Computed values

Formula & Space group & System & Theory & Remark & Result \\
\hline
β-Ga2O3 & C2/m & K atom occupying a Ga lattice site (KGa), Ga site surrounded by 6 O atoms averaging 2.00 Å away, m_tot(q = +1) = 1 μB, m_tot(q = 0) = 0 μB & DD-r2SCAN & the same atoms are lower as another defect; such values missed their lab check & relaxation energy (charge +1, from the geometry of charge 0) 1.26 eV; Huang Rhys factor (charge +1, from the geometry of charge 0) 32; effective phonon energy (charge +1, along the +1/0 configuration coordinate) 33 meV; relaxation energy (charge 0, from the geometry of charge +1) 1.37 eV; Huang Rhys factor (charge 0, from the geometry of charge +1) 31; effective phonon energy (charge 0, along the +1/0 configuration coordinate) 40 meV \\
bixbyite Y2O3 & - & Sn atom occupying an Y lattice site (SnY), Y site surrounded by 6 O atoms averaging 2.28 Å away, m_tot(q = +1) = 0 μB, m_tot(q = 0) = 1 μB & hybrid DFT (HSE06) & one charge is never the lowest (negative U); from an extrapolated curve; such values missed their lab check & relaxation energy (charge 0, from the geometry of charge +1) 1.09 eV; Huang Rhys factor (charge 0, from the geometry of charge +1) 22 \\
alpha-Al2O3 & R-3c & interstitial W atom (W_{i}), spin magnetic moments of 1 and 0 μB in charge states +5 and +4, respectively & DFT (r2SCAN) & one charge is never the lowest (negative U); the same atoms are lower as another defect; it has rearranged away from the named sites; a lower electronic state was found; an unsure charge correction; such values missed their lab check & relaxation energy (charge +5, from the geometry of charge +4) 1.79 eV; relaxation energy (charge +4, from the geometry of charge +5) 1.74 eV \\
3C-SiC & F-43m & Pt on Si's site, net spin 2 μB at charge 0 and 3 μB at charge -1 & DFT (r2SCAN) & the spin is unsure; such values missed their lab check & relaxation energy (charge 0, from the geometry of charge -1) 0.25 eV; Huang Rhys factor (charge 0, from the geometry of charge -1) 3.8; effective phonon energy (charge 0, along the 0/-1 configuration coordinate) 54 meV; relaxation energy (charge -1, from the geometry of charge 0) 0.27 eV; Huang Rhys factor (charge -1, from the geometry of charge 0) 3.9; effective phonon energy (charge -1, along the 0/-1 configuration coordinate) 57 meV \\
rhombohedral perovskite LaAlO3 & - & N atom occupying an O lattice site (NO), spin magnetic moments of 1 and 0 μB in charge states +4 and +3, respectively & HISS & it has rearranged away from the named sites; such values missed their lab check & relaxation energy (charge +4, from the geometry of charge +3) 1.52 eV; Huang Rhys factor (charge +4, from the geometry of charge +3) 42; effective phonon energy (charge +4, along the +4/+3 configuration coordinate) 32 meV; relaxation energy (charge +3, from the geometry of charge +4) 1.81 eV; Huang Rhys factor (charge +3, from the geometry of charge +4) 39; effective phonon energy (charge +3, along the +4/+3 configuration coordinate) 42 meV \\
monoclinic InGaZnO4 & P2/m & Li atom occupying a Zn lattice site adjacent to a Sn atom occupying an In lattice site (LiZn–SnIn), cation-ordered model, 6-fold O-coordinated In site, mean neighbour distance 2.19 Å, spin moment 2 μB at charge +2 and 1 μB at charge +1 & DD-r2SCAN & the pair isn't bound at some charges; from an extrapolated curve; such values missed their lab check & relaxation energy (charge +2, from the geometry of charge +1) 1.05 eV; Huang Rhys factor (charge +2, from the geometry of charge +1) 31 \\
wurtzite GaN & P63mc & Al on Ga's site next to interstitial H, net spin 1 μB at charge 0 and 0 μB at charge -1 & DD-r2SCAN & one charge is never the lowest (negative U); the pair isn't bound at some charges; such values missed their lab check & relaxation energy (charge 0, from the geometry of charge -1) 0.98 eV; Huang Rhys factor (charge 0, from the geometry of charge -1) 22; effective phonon energy (charge 0, along the 0/-1 configuration coordinate) 42 meV; relaxation energy (charge -1, from the geometry of charge 0) 1.19 eV; Huang Rhys factor (charge -1, from the geometry of charge 0) 23; effective phonon energy (charge -1, along the 0/-1 configuration coordinate) 49 meV \\
rutile SnO2 & P42/mnm & Os atom occupying a Sn lattice site (OsSn), spin magnetic moments of 2 and 3 μB in charge states +2 and +1, respectively, metastable in charge state +2 & DFT (r2SCAN) & a lower electronic state was found; such values missed their lab check & relaxation energy (charge +2, from the geometry of charge +1) 0.67 eV; Huang Rhys factor (charge +2, from the geometry of charge +1) 12; effective phonon energy (charge +2, along the +2/+1 configuration coordinate) 45 meV; relaxation energy (charge +1, from the geometry of charge +2) 0.72 eV; Huang Rhys factor (charge +1, from the geometry of charge +2) 13; effective phonon energy (charge +1, along the +2/+1 configuration coordinate) 47 meV \\
α-quartz SiO2 & P3221 & Ge on Si's site next to interstitial Na, net spin 0 μB at charge +1 and 1 μB at charge 0, in a metastable form at charge 0 & DD-r2SCAN & one charge is never the lowest (negative U); from an extrapolated curve; such values missed their lab check & relaxation energy (charge 0, from the geometry of charge +1) 2.86 eV; Huang Rhys factor (charge 0, from the geometry of charge +1) 86 \\
beta-Si3N4 & - & C atom occupying a Si lattice site (CSi), spin magnetic moments of 1 and 0 μB in charge states -3 and -4, respectively & DD-r2SCAN & one charge is never the lowest (negative U); it has rearranged away from the named sites; the same atoms are lower as another defect; an unsure charge correction; such values missed their lab check & relaxation energy (charge -3, from the geometry of charge -4) 2.33 eV; Huang Rhys factor (charge -3, from the geometry of charge -4) 50; effective phonon energy (charge -3, along the -3/-4 configuration coordinate) 44 meV; relaxation energy (charge -4, from the geometry of charge -3) 1.91 eV; Huang Rhys factor (charge -4, from the geometry of charge -3) 33; effective phonon energy (charge -4, along the -3/-4 configuration coordinate) 54 meV \\
monoclinic ZrO2 & P21/c & C on O's site, on the O site with 4 Zr neighbours at a mean 2.21 Å, net spin 1 μB at charge +1 and 0 μB at charge 0, in a metastable form at charge +1 & HISS & one charge is never the lowest (negative U); such values missed their lab check & relaxation energy (charge +1, from the geometry of charge 0) 1.26 eV; Huang Rhys factor (charge +1, from the geometry of charge 0) 31; effective phonon energy (charge +1, along the +1/0 configuration coordinate) 36 meV; relaxation energy (charge 0, from the geometry of charge +1) 1.21 eV; Huang Rhys factor (charge 0, from the geometry of charge +1) 29; effective phonon energy (charge 0, along the +1/0 configuration coordinate) 36 meV \\
polar orthorhombic HfO2 & Pca21 & W atom occupying a Hf lattice site (WHf), spin magnetic moments of 2 and 3 μB in charge states 0 and -1, respectively & HISS & a lower electronic state was found; such values missed their lab check & relaxation energy (charge 0, from the geometry of charge -1) 1.50 eV; Huang Rhys factor (charge 0, from the geometry of charge -1) 45; effective phonon energy (charge 0, along the 0/-1 configuration coordinate) 29 meV; relaxation energy (charge -1, from the geometry of charge 0) 1.51 eV; Huang Rhys factor (charge -1, from the geometry of charge 0) 54; effective phonon energy (charge -1, along the 0/-1 configuration coordinate) 24 meV \\
cubic ZnTe & - & Zn vacancy (VZn), spin magnetic moments of 1 and 0 μB in charge states -1 and -2, respectively & hybrid DFT (HSE06) & from an extrapolated curve; such values missed their lab check & relaxation energy (charge -1, from the geometry of charge -2) 0.11 eV; Huang Rhys factor (charge -1, from the geometry of charge -2) 10 \\
tetragonal GeO2 & - & Ag atom occupying a Ge lattice site (AgGe), spin magnetic moments of 2 and 1 μB in charge states -1 and -2, respectively & DD-r2SCAN & such values missed their lab check & relaxation energy (charge -1, from the geometry of charge -2) 0.97 eV; Huang Rhys factor (charge -1, from the geometry of charge -2) 14; effective phonon energy (charge -1, along the -1/-2 configuration coordinate) 61 meV; relaxation energy (charge -2, from the geometry of charge -1) 0.96 eV; Huang Rhys factor (charge -2, from the geometry of charge -1) 14; effective phonon energy (charge -2, along the -1/-2 configuration coordinate) 59 meV \\
diamond cubic Si & Fd-3m & Ni on Si's site & hybrid DFT (HSE06) & unreliable, as a larger cell changes the relaxation energy greatly; this method missed its lab check on levels & relaxation energy (hole capture at charge -1) 0.19 eV \\
diamond (C) & - & substitutional Zn (ZnC), spin magnetic moments of 2 and 1 μB in charge states 0 and -1, respectively & HISS & the spin is unsure; such values missed their lab check & relaxation energy (charge 0, from the geometry of charge -1) 0.18 eV; Huang Rhys factor (charge 0, from the geometry of charge -1) 2.7; effective phonon energy (charge 0, along the 0/-1 configuration coordinate) 68 meV; relaxation energy (charge -1, from the geometry of charge 0) 0.19 eV; Huang Rhys factor (charge -1, from the geometry of charge 0) 2.7; effective phonon energy (charge -1, along the 0/-1 configuration coordinate) 72 meV \\
rutile TiO2 & P42/mnm & Hg on Ti's site, net spin 1 μB at charge -1 and 0 μB at charge -2 & hybrid DFT (HSE06) & one charge is never the lowest (negative U); depends on the cell's size; such values missed their lab check & relaxation energy (charge -1, from the geometry of charge -2) 0.84 eV; Huang Rhys factor (charge -1, from the geometry of charge -2) 25; effective phonon energy (charge -1, along the -1/-2 configuration coordinate) 27 meV; relaxation energy (charge -2, from the geometry of charge -1) 0.93 eV; Huang Rhys factor (charge -2, from the geometry of charge -1) 28; effective phonon energy (charge -2, along the -1/-2 configuration coordinate) 27 meV \\
zincblende GaAs & F-43m & Ir atom occupying a Ga lattice site (IrGa) & hybrid DFT (HSE06) & unreliable, as a larger cell changes the relaxation energy greatly & relaxation energy (electron capture at charge +1) 0.25 eV \\
HfZrO4 & Pc & C on O's site, on the O site with 2 Hf + 2 Zr neighbours at a mean 2.19 Å, net spin 1 μB at charge -1 and 0 μB at charge -2 & hybrid DFT (HSE06) & one charge is never the lowest (negative U); such values missed their lab check & relaxation energy (charge -1, from the geometry of charge -2) 1.01 eV; Huang Rhys factor (charge -1, from the geometry of charge -2) 28; effective phonon energy (charge -1, along the -1/-2 configuration coordinate) 30 meV; relaxation energy (charge -2, from the geometry of charge -1) 1.05 eV; Huang Rhys factor (charge -2, from the geometry of charge -1) 28; effective phonon energy (charge -2, along the -1/-2 configuration coordinate) 31 meV \\
c-In2O3 & - & interstitial F atom (F_{i}), spin magnetic moments of 1 and 0 μB in charge states 0 and -1, respectively & DD-r2SCAN & from an extrapolated curve; such values missed their lab check & relaxation energy (charge 0, from the geometry of charge -1) 1.34 eV \\
3C-GaP & - & Os atom occupying a Ga lattice site (OsGa), spin magnetic moments of 0 and 1 μB in charge states +1 and 0, respectively & hybrid DFT (HSE06) & such values missed their lab check & relaxation energy (charge +1, from the geometry of charge 0) 0.20 eV; Huang Rhys factor (charge +1, from the geometry of charge 0) 10; effective phonon energy (charge +1, along the +1/0 configuration coordinate) 17 meV; relaxation energy (charge 0, from the geometry of charge +1) 0.20 eV; Huang Rhys factor (charge 0, from the geometry of charge +1) 10; effective phonon energy (charge 0, along the +1/0 configuration coordinate) 18 meV \\
rocksalt MgO & - & vanadium atom occupying a Mg lattice site, spin magnetic moments of 1 and 2 μB in charge states +2 and +1, respectively & DFT (r2SCAN) & such values missed their lab check & relaxation energy (charge +2, from the geometry of charge +1) 1.13 eV; Huang Rhys factor (charge +2, from the geometry of charge +1) 15; effective phonon energy (charge +2, along the +2/+1 configuration coordinate) 73 meV; relaxation energy (charge +1, from the geometry of charge +2) 1.19 eV; Huang Rhys factor (charge +1, from the geometry of charge +2) 16; effective phonon energy (charge +1, along the +2/+1 configuration coordinate) 68 meV \\
GaSb-I & - & Ga vacancy (VGa), spin magnetic moments of 2 and 1 μB in charge states -1 and -2, respectively & DD-r2SCAN & the spin is unsure; depends on the cell's size; such values missed their lab check & relaxation energy (charge -1, from the geometry of charge -2) 0.05 eV; Huang Rhys factor (charge -1, from the geometry of charge -2) 5.1; effective phonon energy (charge -1, along the -1/-2 configuration coordinate) 9 meV; relaxation energy (charge -2, from the geometry of charge -1) 0.07 eV; Huang Rhys factor (charge -2, from the geometry of charge -1) 6.2; effective phonon energy (charge -2, along the -1/-2 configuration coordinate) 10 meV \\
wurtzite AlN & P63mc & Se atom occupying a N lattice site (SeN), spin magnetic moments of 0 and 1 μB in charge states +1 and 0, respectively & HISS & such values missed their lab check & relaxation energy (charge +1, from the geometry of charge 0) 1.49 eV; Huang Rhys factor (charge +1, from the geometry of charge 0) 27; effective phonon energy (charge +1, along the +1/0 configuration coordinate) 51 meV; effective phonon energy (charge 0, along the +1/0 configuration coordinate) 53 meV; emission width at 0 K (hole capture at charge 0) 0.70 eV \\